Formula, Case, Method, Remark, Result
reaction of [TiO(OH)4]²⁻ with C7H6O3 in water to give [Ti(C7H4O3)(OH)4]²⁻ and H2O, "ligand, in any protonation state: salicylate", ωB97M-V/SMD//B3LYP-D4 with 12 explicit outer waters, "not checked against measurements, and ωB97M-V/SMD's mean absolute error on binding constants is 2.5 log units", decadic logarithm of Keq at 25 °C 11.7; ΔG°_rxn(25 °C) -66.9 kJ/mol
aqueous-phase complexation reaction Zr(OH)4(H2O)2 + C6H13NO4 ⇌ Zr(C6H10NO4)(OH)(H2O)2 + 3 H2O, "ligand, in any protonation state: bicinate", ωB97M-V/C-PCM//B3LYP-D4 with no outer waters, "not checked against measurements, and ωB97M-V/SMD's mean absolute error on binding constants is 9.3 log units", decadic logarithm of Keq at 25 °C 10.9
equilibrium [TaO(OH)4(H2O)]⁻ + C3H6O3 ⇌ [Ta(C3H4O3)(OH)4]⁻ + 2 H2O in aqueous solution, "ligand, in any protonation state: L-lactate", ωB97M-V/SMD//B3LYP-D4 with no outer waters, "not checked against measurements, and ωB97M-V/SMD's mean absolute error on binding constants is 9.3 log units", decadic logarithm of Keq at 25 °C 12.1; ΔG°_rxn(25 °C) -68.8 kJ/mol
aqueous speciation reaction [Ge(OH)4] + C9H7NO = [Ge(C9H6NO)(OH)3] + H2O, "ligand, in any protonation state: 8-hydroxyquinolinate", r2SCAN-D4/SMD//B3LYP-D4 with no outer waters, "not checked against measurements, and ωB97M-V/SMD's mean absolute error on binding constants is 9.3 log units", decadic logarithm of Keq at 25 °C 2.2
aqueous speciation reaction [Pt(OH)4(H2O)2] + C3H4N2 = [Pt(C3H4N2)(OH)4(H2O)] + H2O, "ligand, in any protonation state: pyrazole", ωB97M-V/SMD//B3LYP-D4 with 12 explicit outer waters plus a DLPNO-CCSD(T) correction found without them, "not checked against measurements, and ωB97M-V/SMD's mean absolute error on binding constants is 2.5 log units", decadic logarithm of Keq at 25 °C 9.4
the aqueous equilibrium [TiO(C2H4NO2)(OH)3(H2O)]²⁻ + C2H5NO2 ⇌ [TiO(C2H4NO2)2(OH)2]²⁻ + 2 H2O, "ligand, in any protonation state: glycinate", PBE0-D3(BJ)/SMD//B3LYP-D4 with 12 explicit outer waters, "not checked against measurements, and ωB97M-V/SMD's mean absolute error on binding constants is 2.5 log units", decadic logarithm of Keq at 25 °C 6.1
the aqueous equilibrium [Ge(OH)5]⁻ + C6H6O3 ⇌ [Ge(C6H5O3)(OH)4]⁻ + H2O, "ligand, in any protonation state: maltolate", r2SCAN-D4/SMD//B3LYP-D4 with 12 explicit outer waters, "not checked against measurements, and ωB97M-V/SMD's mean absolute error on binding constants is 2.5 log units", decadic logarithm of Keq at 25 °C 9.2
aqueous speciation reaction [As(H3SiO4)(OH)2] + H4SiO4 = [As(H3SiO4)2(OH)] + H2O, "ligand, in any protonation state: silicate", PBE0-D3(BJ)/SMD//B3LYP-D4 with 12 explicit outer waters, "not checked against measurements, and ωB97M-V/SMD's mean absolute error on binding constants is 2.5 log units", decadic logarithm of Keq at 25 °C -2.7
the aqueous equilibrium [Zr(OH)4(H2O)2] + C3H7NO3 ⇌ [Zr(C3H6NO3)(OH)3(H2O)2] + H2O, "ligand, in any protonation state: L-serinate", ωB97M-V/SMD//B3LYP-D4 with 12 explicit outer waters, "not checked against measurements, and ωB97M-V/SMD's mean absolute error on binding constants is 2.5 log units", decadic logarithm of Keq at 25 °C 2.6; ΔG°_rxn(25 °C) -14.9 kJ/mol
aqueous speciation reaction [MoO2(C2O4)(H2O)2] + C2H2O4 = [MoO2(C2HO4)2(H2O)] + H2O, "ligand, in any protonation state: oxalate", ωB97M-V/C-PCM//B3LYP-D4 with no outer waters, "not checked against measurements, and ωB97M-V/SMD's mean absolute error on binding constants is 9.3 log units", decadic logarithm of Keq at 25 °C 0.0
aqueous-phase complexation reaction Sb(H2PO4)(OH)2(H2O)2 + H3PO4 ⇌ Sb(H2PO4)2(OH)(H2O) + 2 H2O, "ligand, in any protonation state: phosphate", PBE0-D3(BJ)/SMD//B3LYP-D4 with no outer waters, "not checked against measurements, and ωB97M-V/SMD's mean absolute error on binding constants is 9.3 log units", decadic logarithm of Keq at 25 °C 5.0
reaction of [Hf(OH)6]²⁻ with C6H6O in water to give [Hf(C6H5O)(OH)5]²⁻ and H2O, "ligand, in any protonation state: phenolate", LC-ωPBE-D3(BJ)/SMD//B3LYP-D4 with no outer waters, "not checked against measurements, and ωB97M-V/SMD's mean absolute error on binding constants is 9.3 log units", decadic logarithm of Keq at 25 °C 2.8
ligand exchange reaction [TiO(H2O)5]²⁺ + C4H6O5 → [TiO(C4H6O5)(H2O)4]²⁺ + H2O in water, "ligand, in any protonation state: L-malate", ωB97M-V/C-PCM//B3LYP-D4 with no outer waters, "not checked against measurements, and ωB97M-V/SMD's mean absolute error on binding constants is 9.3 log units", decadic logarithm of Keq at 25 °C -1.1
aqueous speciation reaction [VO(OH)3] + C6H8O7 = [VO(C6H6O7)(OH)(H2O)] + H2O, "ligand, in any protonation state: citrate", r2SCAN-D4/SMD//B3LYP-D4 with no outer waters, "not checked against measurements, and ωB97M-V/SMD's mean absolute error on binding constants is 9.3 log units", decadic logarithm of Keq at 25 °C 2.3
aqueous-phase complexation reaction Ru(OH)4(H2O)2 + C6H8O7 ⇌ Ru(C6H5O7)(OH)(H2O)2 + 3 H2O, "ligand, in any protonation state: citrate", r2SCAN-D4/SMD//B3LYP-D4 with no outer waters, "not checked against measurements, and ωB97M-V/SMD's mean absolute error on binding constants is 9.3 log units", decadic logarithm of Keq at 25 °C 16.5
reaction of [SiO2(OH)2]²⁻ with C7H6O3 in water to give [SiO(C7H4O3)(OH)2]²⁻ and H2O, "ligand, in any protonation state: salicylate", PBE0-D3(BJ)/SMD//B3LYP-D4 with no outer waters, "not checked against measurements, and ωB97M-V/SMD's mean absolute error on binding constants is 9.3 log units", decadic logarithm of Keq at 25 °C 12.6
reaction of [Ge(C2H3O2)(OH)5]²⁻ with C2H4O2 in water to give [Ge(C2H3O2)2(OH)4]²⁻ and H2O, "ligand, in any protonation state: acetate", ωB97M-V/SMD//B3LYP-D4 with 12 explicit outer waters plus a DLPNO-CCSD(T) correction found without them, "not checked against measurements, and ωB97M-V/SMD's mean absolute error on binding constants is 2.5 log units", decadic logarithm of Keq at 25 °C 2.2
the aqueous equilibrium [Pt(NH3)(OH)4(H2O)] + NH3 ⇌ [Pt(NH3)2(OH)4] + H2O, -, r2SCAN-D4/SMD//B3LYP-D4 with no outer waters, "not checked against measurements, and ωB97M-V/SMD's mean absolute error on binding constants is 9.3 log units", decadic logarithm of Keq at 25 °C 12.6
the aqueous equilibrium [TiO(OH)4]²⁻ + C9H7NO ⇌ [TiO(C9H6NO)(OH)3]²⁻ + H2O, "ligand, in any protonation state: 8-hydroxyquinolinate", ωB97M-V/C-PCM//B3LYP-D4 with no outer waters, "not checked against measurements, and ωB97M-V/SMD's mean absolute error on binding constants is 9.3 log units", decadic logarithm of Keq at 25 °C 5.1
equilibrium [Ge(OH)5]⁻ + C2H4O3 ⇌ [Ge(C2H2O3)(OH)3]⁻ + 2 H2O in aqueous solution, "ligand, in any protonation state: glycolate", ωB97M-V/SMD//B3LYP-D4 with 12 explicit outer waters, "not checked against measurements, and ωB97M-V/SMD's mean absolute error on binding constants is 2.5 log units", decadic logarithm of Keq at 25 °C 10.4; ΔG°_rxn(25 °C) -59.6 kJ/mol
ligand-exchange equilibrium [Sb(OH)6]⁻ + H4SiO4 ⇌ [Sb(H3SiO4)(OH)5]⁻ + H2O in water, "ligand, in any protonation state: silicate", ωB97M-V/SMD//B3LYP-D4 with 12 explicit outer waters plus a DLPNO-CCSD(T) correction found without them, "not checked against measurements, and ωB97M-V/SMD's mean absolute error on binding constants is 2.5 log units", decadic logarithm of Keq at 25 °C 2.2
the aqueous equilibrium [Hf(OH)6]²⁻ + C6H6O3 ⇌ [Hf(C6H5O3)(OH)5]²⁻ + H2O, "ligand, in any protonation state: maltolate", ωB97M-V/C-PCM//B3LYP-D4 with no outer waters, "not checked against measurements, and ωB97M-V/SMD's mean absolute error on binding constants is 9.3 log units", decadic logarithm of Keq at 25 °C 4.5
reaction [As(C3H2O4)(OH)4]⁻(aq) + C3H4O4(aq) ⇌ [As(C3H3O4)2(OH)4]⁻(aq), "ligand, in any protonation state: malonate", r2SCAN-D4/SMD//B3LYP-D4 with 12 explicit outer waters, "not checked against measurements, and ωB97M-V/SMD's mean absolute error on binding constants is 2.5 log units", decadic logarithm of Keq at 25 °C -1.5
equilibrium [Sb(OH)6]⁻ + C6H6O2 ⇌ [Sb(C6H4O2)(OH)4]⁻ + 2 H2O in aqueous solution, "ligand, in any protonation state: catecholate", ωB97M-V/SMD//B3LYP-D4 with no outer waters, "not checked against measurements, and ωB97M-V/SMD's mean absolute error on binding constants is 9.3 log units", decadic logarithm of Keq at 25 °C 6.8; ΔG°_rxn(25 °C) -38.9 kJ/mol